First-principles data

1. pyrochlore La2Hf2O7 (Fd-3m): DFT-PBEsol volume 13.9 Å³ per atom
2. Cd5Se4Te (I-4m2): PET-OMat-S+D3(BJ) (machine-learned potential) lowest ω_opt(Γ) (< 0 if imaginary) 26.94 1/cm
3. Ge1 Si3 Ta1 W1 (Cm, No. 8): optB88-vdW theoretical energy gap 0.00 eV
4. Hf1 N3 Ti2 (P2₁/m, No. 11): DFT-PBEsol near-Fermi-level density of states (DOS, window half-width ≈ 0.4 eV) 0.397 states/eV per atom
5. Mo1 Nb1 S4, 2D form: GFN1-xTB (tight binding) near-Fermi-level density of states (DOS, window half-width ≈ 0.2 eV) 0.828 states/eV per atom
6. K2 Nb1 O6 Ta1 (P4/mmm, No. 123): DFT (LDA) volume 12.4 Å³ per atom
7. ordered In₀.₂Ga₀.₈N (R3m, No. 160), +3% biaxial strain in the (0001) plane, other dimensions held: PET-OMat-S (machine-learned potential) strain energy per atom 24.52 meV/atom, mean in-plane stress (negative in compression) 9.728 GPa
8. PdTi3Ge2Si2 (Pm): DFT-PBE volume 16.2 Å³ per atom